{"formula": "PrRh2Si2", "sg": "I4/mmm", "xc": "PBEsol+U", "magnetic moment per atom [Bohr magnetons per atom]": 0.4}
{"formula": "Ir2Pu", "sg": "Fd-3m", "case": "neutral Ir-on-Pu antisite defect (Ir_Pu), 24-atom cell, Pu-rich", "xc": "DFT-PBEsol", "remark": "doubtful", "formation energy E_f [eV]": 4.3}
{"formula": "Ca3Ni2Ga3", "sg": "C2/m", "case": "(010) surface, 8.2 Å film", "xc": "DFT-r2SCAN", "electronic DOS in a window of about ±0.2 eV centered on the Fermi energy [states/eV per atom]": 0.485}
{"formula": "Ta4Nb", "sg": "I4/m", "xc": "PET-OMat-S (machine-learned potential)", "remark": "without LO-TO splitting", "ω_max(Γ) [cm^-1]": 172}
{"formula": "K5H3F2", "sg": "C2/m", "case": "(010) surface, 3.8 Å film", "xc": "PBEsol+D3", "ionization potential [eV]": 3.1}
{"formula": "CoGeMgRu", "sg": "F-43m", "case": "(110) surface plane, 18.8 Å film", "xc": "r²SCAN+rVV10", "E_surf [J/m2]": 2.0}
{"formula": "Ru", "case": "Lu on a lattice site (Lu_Ru), 1 in 36", "xc": "DFT-r2SCAN", "energy of substitution [eV]": 0.7}
{"formula": "Ru4Ti3Zn", "sg": "R-3m", "xc": "DFT-HSE06", "calculated E_gap [eV]": 0.0}